DFT results

1. Ag4BiSb [F-43m, #216], Ge(Bi) defect, site fraction 1/4: optB88-vdW D(E) averaged from about 0.4 eV below to about 0.4 eV above E_F 0.402 states/eV per atom
2. PdNb2S4Se2 [C2/m], sheet, 2 layers: rVV10 energy of cleavage 0.5 J m-2